Computed values

Task: estimate the PBE result for AlGa$_{2}$N$_{3}$ [P3m1] (P3m1-ordered, unlike-pair fraction 17%) (remark: doubtful: it includes the strain energy of another functional's geometry).
Answer: E − E(P3m1 order, 33% unlike pairs) -0.920 meV atom⁻¹

Q: What does PW91 give for GaAlInP3 [Cm] (remark: doubtful: it includes the strain energy of another functional's geometry)?
A: The E − E(P3m1 order, 33% unlike pairs) is -6.935 meV atom⁻¹.

Q: What does WC give for AlGaN$_{2}$ [P3m1] (P3m1-ordered, unlike-pair fraction 50%) (remark: doubtful: it includes the strain energy of another functional's geometry)?
A: The E − E(P3m1 order, 33% unlike pairs) is 1.075 meV atom⁻¹.

Task: estimate the MACE-MPA-0 (machine-learned potential) result for MgZnO2 [P3m1] (P3m1 order with 50% unlike pairs).
Answer: E − E(P3m1 order, 33% unlike pairs) -2.573 meV atom⁻¹